At the rev-vdW-DF2 level, the reaction HI* → H* + I* on Al/Ir-terminated IrAl(110) (remark: the saddle is mainly another motion than the bond's breaking) shows a d_TS(I-H), breaking bond of 1.66 Å, a magnitude of the TS imaginary frequency with the slab atoms held fixed of 25 cm^-1, a net Bader charge on the adsorbate in the activated complex of 0.17 e and a ZPE difference between transition state and initial state of -0.01 eV.